Computed values

formula; symmetry; system; functional; result; expt.
Rh₂MnSi; No. 225; -; DFT-r2SCAN; "crystal density 9.12 g/cc; formation energy with respect to competing phases -16 meV/atom; cohesion energy 5.44 eV atom⁻¹; Fermi-level density of states 0.27 per eV per atom"; -
CuBeAs; No. 216; -; DFT-r2SCAN; "crystal density 5.74 g/cc; formation energy with respect to competing phases 182 meV/atom; cohesion energy 3.50 eV atom⁻¹"; -
CdGeO₃ ilmenite; No. 148; -; DFT-r2SCAN; "crystal density 6.83 g/cc; formation energy with respect to competing phases 10 meV/atom; cohesion energy 4.33 eV atom⁻¹"; CdGeO3 (diopside type, C2/c): density 5.7 g/cm³ (direct density measurement)
Li₃MnFe₂O₆; No. 12; -; r2SCAN+U; "crystal density 4.30 g/cc; formation energy with respect to competing phases 37 meV/atom"; -
Sm₄Fe₃PdO₁₂; No. 14; -; DFT-r2SCAN; "crystal density 7.49 g/cc; formation energy with respect to competing phases 26 meV/atom"; -
chalcopyrite AgGaTe₂; -; -; DFT-PBE; "crystal density 5.68 g/cc; formation energy with respect to competing phases -50 meV/atom; cohesion energy 2.78 eV atom⁻¹"; density 6.05 g/cm³ (chalcopyrite, X-ray), cohesive energy 2.81 eV per atom (heat of atomization)
PuFeH8; Fm-3m; -; DFT-r2SCAN; "crystal density 7.71 g/cc; formation energy with respect to competing phases 140 meV/atom; cohesion energy 2.76 eV atom⁻¹; Fermi-level density of states 0.12 per eV per atom"; -
SrIrIn; No. 62; nonmagnetic calculation; DFT-r2SCAN; "crystal density 9.18 g/cc; cohesion energy 4.22 eV atom⁻¹; Fermi-level density of states 0.42 per eV per atom"; -
Eu2AlSiO6; P4/mmm; -; DFT-r2SCAN; "crystal density 7.47 g/cc; cohesion energy 6.23 eV atom⁻¹; Fermi-level density of states 0.875 per eV per atom"; -
LiMnO₂; No. 122; -; DFT-r2SCAN; "crystal density 3.91 g/cc; formation energy with respect to competing phases 200 meV/atom; cohesion energy 4.62 eV atom⁻¹"; LiMnO2 (orthorhombic, Pmmn): density 4.2 g/cm³
Rb2IrO3; P21/m; -; DFT-r2SCAN; "crystal density 4.76 g/cc; formation energy with respect to competing phases 66 meV/atom; cohesion energy 4.08 eV atom⁻¹"; -
L21 Cu₂MnAl; -; -; DFT-PBE; "crystal density 6.65 g/cc; formation energy with respect to competing phases 67 meV/atom; cohesion energy 3.71 eV atom⁻¹; Fermi-level density of states 0.33 per eV per atom"; density 6.55 g/cm³ (bcc, 298 K)
K2MoCl6; I4/mmm; -; r2SCAN+rVV10; "crystal density 2.77 g/cc; cohesion energy 3.49 eV atom⁻¹"; -
Ag₂CdO₄; No. 13; -; DFT-r2SCAN; "crystal density 6.57 g/cc; formation energy with respect to competing phases 157 meV/atom; cohesion energy 2.89 eV atom⁻¹"; -
TlCuHg₂Te₄; No. 82; -; DFT-r2SCAN; "crystal density 7.33 g/cc; cohesion energy 2.18 eV atom⁻¹; Fermi-level density of states 0.02 per eV per atom"; -
Yb₂SiO₄; No. 70; -; DFT-r2SCAN; "crystal density 7.79 g/cc; cohesion energy 6.08 eV atom⁻¹; Fermi-level density of states 0.17 per eV per atom"; -
GaF₃·2H₂O; No. 12; -; r2SCAN+rVV10; "crystal density 3.05 g/cc; cohesion energy 3.90 eV atom⁻¹"; -
La₃Au₃Sb₄; No. 220; -; r2SCAN+rVV10; "crystal density 9.47 g/cc; formation energy with respect to competing phases -71 meV/atom; cohesion energy 4.62 eV atom⁻¹"; -
NiVSe; Pnma; no spin; DFT-PBE; "crystal density 7.81 g/cc; cohesion energy 4.37 eV atom⁻¹; Fermi-level density of states 1.18 per eV per atom"; -
K₃CoO₂; No. 136; -; DFT-PBE; "crystal density 2.58 g/cc; formation energy with respect to competing phases 16 meV/atom; cohesion energy 3.36 eV atom⁻¹"; -
Tl₄MoO₅; No. 173; -; DFT-r2SCAN; "crystal density 6.32 g/cc; cohesion energy 4.12 eV atom⁻¹"; -
CaCuGe₂O₆; No. 15; -; DFT-r2SCAN; "crystal density 4.80 g/cc; formation energy with respect to competing phases 48 meV/atom; cohesion energy 5.01 eV atom⁻¹"; -
Mn2VO4; I41/amd; -; r2SCAN+U; "crystal density 4.72 g/cc; formation energy with respect to competing phases 56 meV/atom"; -
MnBrCl; P212121; -; r2SCAN+U+rVV10; "crystal density 3.88 g/cc; formation energy with respect to competing phases 31 meV/atom"; -